First-principles data

formula & space group & case & theory & remark & result \\
\hline
orthorhombic ordered Hf$_{0.5}$Zr$_{0.5}$O$_{2}$ & Cmmm & - & r2SCAN+rVV10 & doubtful: it includes the strain energy of another functional's geometry & energy relative to the Pmmn structure 29.37 meV/atom \\
hexagonal ZnLa$_{2}$P$_{2}$Te & P$\bar{6}$m2 & +0.75% biaxial strain parallel to (0001) & PET-MAD-S 1.6 (machine-learned potential) & - & lowest optical phonon at the zone centre (negative if imaginary) 31.83 cm⁻¹ \\